Computed values

At the r2SCAN+rVV10 level, Ni_6 cluster on monolayer MoTe2 (lowest-energy structure lying parallel to the surface) (remark: an atom lies within the surface; the flat form isn't level) shows a r_min(Ni-Ni) within the cluster of 2.20 Å, a closest contact with a surface Mo atom of 2.38 Å, a Bader net charge on the supported cluster (positive = electron-deficient) of -0.21 e, a net Hirshfeld spin moment of the cluster of 2.2 μB and an E_adh (vs. isolated cluster at its as-adsorbed geometry, positive if bound) of 6.61 eV.